* MnP-type MoAs: DFT (LDA) electronic density of states near the Fermi level (within about 0.2 eV) 0.610 states/eV per atom
* monoclinic PdAuAg2Ga6 (space group P2, no. 3): SCAN+rVV10 electronic density of states near the Fermi level (within about 0.2 eV) 0.313 states/eV per atom
* monoclinic NaLiRu2O6 (space group C2, no. 5): DFT-PBEsol electronic density of states near the Fermi level (within about 0.2 eV) 0.400 states/eV per atom
* tetragonal NbSiSe (space group P4/nmm, no. 129), biaxially strained by +1.6% in the (001) plane: rev-vdW-DF2 electronic density of states near the Fermi level (within about 0.2 eV) 0.471 states/eV per atom, strain energy 7.000 meV per atom, average in-plane normal stress (+ tensile, − compressive) 3.749 GPa
* Mn3Ga4 (space group Immm): DFT-PBEsol electronic density of states near the Fermi level (within about 0.2 eV) 0.697 states/eV per atom, spin polarization P close to the Fermi level -26.23 %, largest on-site spin moment 2.859 μ_B
* tetragonal URuGa5 (space group P4/mmm, no. 123), sheared by +2.4% between the [110] and [001] axes: DFT (r2SCAN) (remark: not the ground state) electronic density of states near the Fermi level (within about 0.2 eV) 0.500 states/eV per atom, spin polarization P close to the Fermi level 22.99 %, largest on-site spin moment 2.188 μ_B
* monoclinic Nb2NiSb (space group P21/m, no. 11): SG4 electronic density of states near the Fermi level (within about 0.2 eV) 0.764 states/eV per atom
* trigonal RaVSeO6 (space group P312, no. 149), external pressure of 6 GPa: DFT-PBEsol electronic density of states near the Fermi level (within about 0.2 eV) 0.210 states/eV per atom
* cubic Mo3Al (space group Fm-3m, no. 225): TM electronic density of states near the Fermi level (within about 0.2 eV) 0.835 states/eV per atom, ⟨v_F⟩ 4.444 10⁵ m/s
* cubic Ca6Cd2N (space group Fm-3m, no. 225), +1% equibiaxial strain in (111), other strain components zero: PBEsol+D3(BJ) electronic density of states near the Fermi level (within about 0.2 eV) 0.830 states/eV per atom
* hexagonal Ge3Pb2C3 (space group P-6m2, no. 187): DFT (r2SCAN) electronic density of states near the Fermi level (within about 0.2 eV) 0.415 states/eV per atom
* Sr2Pd4ZnGe3 (space group P-4m2): DFT (r2SCAN) electronic density of states near the Fermi level (within about 0.2 eV) 0.479 states/eV per atom
* orthorhombic LaZnGa (space group Ima2, no. 46): r2SCAN+SOC electronic density of states near the Fermi level (within about 0.2 eV) 0.378 states/eV per atom, E − E(Imm2) 7.23 meV per atom
* monoclinic PtIrGeSi (space group Pm, no. 6), biaxially strained by +0.75% in the (010) plane: DFT-PBEsol electronic density of states near the Fermi level (within about 0.2 eV) 0.169 states/eV per atom, strain energy 1.578 meV per atom, average in-plane normal stress (+ tensile, − compressive) 2.240 GPa
* tetragonal HfCuSiAs (space group P4/nmm, no. 129), sheared by +2.25% between the [001] and [100] axes: DFT-PBEsol electronic density of states near the Fermi level (within about 0.2 eV) 0.177 states/eV per atom, strain energy 2.028 meV per atom, shearing stress 1.889 GPa
* orthorhombic Ru2CoAgAl6 (space group Amm2, no. 38), external pressure of 5 GPa: DFT-PBEsol electronic density of states near the Fermi level (within about 0.2 eV) 0.359 states/eV per atom
* Fe6GaIn (space group P4/mmm): r2SCAN+SOC electronic density of states near the Fermi level (within about 0.2 eV) 0.547 states/eV per atom, largest on-site spin moment 2.673 μ_B, largest magnitude of the atomic orbital moment μ_L 0.055 μ_B
* cubic In6Ga2N (space group Fm-3m, no. 225): mTASK (remark: doubtful) electronic density of states near the Fermi level (within about 0.2 eV) 0.238 states/eV per atom
* Cu3GaS6 (space group Cmmm): DFT (r2SCAN) (remark: doubtful: it relaxed to a cell whose proportions differ from the given one's by over 8%) electronic density of states near the Fermi level (within about 0.2 eV) 0.556 states/eV per atom
* orthorhombic AlRhCu2Ni2 (space group Imm2, no. 44): revTPSS (remark: doubtful: the average over energy may be far from the value at the Fermi level itself, and can even change the other way) electronic density of states near the Fermi level (within about 0.2 eV) 0.851 states/eV per atom
* hexagonal Nb3Ni2 (space group P63/mmc, no. 194), sheared by +1.12% between the [11-20] and [0001] axes: hybrid DFT (HSE06) electronic density of states near the Fermi level (within about 0.2 eV) 0.733 states/eV per atom, strain energy 0.485 meV per atom, shearing stress 0.858 GPa
* TiMnPd6 (space group P4/mmm), at 10 GPa: DFT (r2SCAN) electronic density of states near the Fermi level (within about 0.2 eV) 0.673 states/eV per atom, spin polarization P close to the Fermi level 0.49 %, Hill-averaged shear modulus G_H 84.01 GPa, E_VRH 224.4 GPa, stiffness matrix element C11 288.4 GPa, stiffness matrix element C12 194.1 GPa
* orthorhombic FeCoPd2 (space group Pmmm, no. 47): WC electronic density of states near the Fermi level (within about 0.2 eV) 0.998 states/eV per atom, ⟨v_F⟩ 2.771 10⁵ m/s, spin polarization P close to the Fermi level -72.03 %, largest on-site spin moment 2.898 μ_B
* cubic ZrRuFePb (space group F-43m, no. 216): DFT (r2SCAN) electronic density of states near the Fermi level (within about 0.2 eV) 0.203 states/eV per atom, ⟨v_F⟩ 1.698 10⁵ m/s, Hill-averaged shear modulus G_H 91.17 GPa, E_VRH 234.3 GPa, stiffness matrix element C11 299.2 GPa, stiffness matrix element C12 122.5 GPa
* WCoCu (space group I4mm), on the lattice of WRuCu: DFT (r2SCAN) electronic density of states near the Fermi level (within about 0.2 eV) 0.670 states/eV per atom, ⟨v_F⟩ 1.542 10⁵ m/s
* hexagonal Hf3Ni3Ge2Si (space group P-62m, no. 189): BEEF-vdW electronic density of states near the Fermi level (within about 0.2 eV) 0.500 states/eV per atom
* trigonal Co2AlSn2 (space group P-3m1, no. 164), biaxially strained by +1% in the (10-10) plane: MGGAC electronic density of states near the Fermi level (within about 0.2 eV) 0.332 states/eV per atom
* trigonal NbPtS3Se (space group P3m1, no. 156): r2SCAN+rVV10 electronic density of states near the Fermi level (within about 0.2 eV) 0.382 states/eV per atom, Hill-averaged shear modulus G_H 30.34 GPa, E_VRH 74.70 GPa, stiffness matrix element C11 168.6 GPa, stiffness matrix element C12 46.83 GPa, stiffness matrix element C13 18.80 GPa
* trigonal Co4Pd3Ni3 (space group P3m1, no. 156): rVV10 electronic density of states near the Fermi level (within about 0.2 eV) 1.197 states/eV per atom, spin polarization P close to the Fermi level -69.50 %, largest on-site spin moment 1.840 μ_B
* A15 V3Ge (space group Pm-3n), +1.8% shear strain between [110] and [001]: DFT-PBEsol electronic density of states near the Fermi level (within about 0.2 eV) 1.528 states/eV per atom, strain energy 0.180 meV per atom, shearing stress 0.680 GPa
* trigonal AcRuCoO6 (space group P312, no. 149), biaxially strained by -1% in the (10-10) plane: DFT (r2SCAN) electronic density of states near the Fermi level (within about 0.2 eV) 0.381 states/eV per atom, spin polarization P close to the Fermi level 99.99 %, largest on-site spin moment 1.655 μ_B, strain energy 1.839 meV per atom, average in-plane normal stress (+ tensile, − compressive) -2.070 GPa
* tetragonal UMn2Ge2 (space group I4/mmm, no. 139), biaxially strained by +2.4% in the (001) plane: HISS electronic density of states near the Fermi level (within about 0.2 eV) 0.244 states/eV per atom, spin polarization P close to the Fermi level -11.36 %, largest on-site spin moment 4.245 μ_B